DFT results

gaseous MoCl4(OEt), name: tetrachloro(ethoxo)molybdenum; ωB97X-D3(BJ); Hirshfeld charge of the molybdenum atom: 0.72 e; lowest net atomic charge on Cl from Hirshfeld population analysis: -0.23 e; highest q_Hirshfeld among the Cl atoms: -0.16 e; net charge on the OC2H5 ligand from Hirshfeld population analysis: 0.05 e; Hirshfeld spin density on Mo: 0.79; minimum Hirshfeld spin population on any Cl atom: 0.05
gaseous MoH3, name: molybdenum trihydride; ωB97X-D3(BJ); Hirshfeld charge of the molybdenum atom: 0.46 e; Hirshfeld charge on each H atom: -0.15 e; Hirshfeld spin density on Mo: 2.96; unpaired spin population on each hydrogen from Hirshfeld analysis: 0.01
gaseous MoOBr2⁺, doublet, cation of: dibromooxomolybdenum; ωB97X-D3(BJ); Hirshfeld charge of the molybdenum atom: 0.95 e; Hirshfeld charge of the oxygen atom: -0.16 e; Hirshfeld charge on each Br atom: 0.11 e; Hirshfeld spin density on Mo: 0.91; Hirshfeld spin density on O: -0.03; unpaired spin population on each bromine from Hirshfeld analysis: 0.06
gaseous MoF4(OH)⁻, triplet, anion of: tetrafluoro(hydroxo)molybdenum; ωB97X-D3(BJ); Hirshfeld charge of the molybdenum atom: 0.72 e; lowest net atomic charge on F from Hirshfeld population analysis: -0.42 e; highest q_Hirshfeld among the F atoms: -0.32 e; Hirshfeld (stockholder) charge of coordinated OH: -0.25 e; Hirshfeld spin density on Mo: 1.67; minimum Hirshfeld spin population on any F atom: 0.05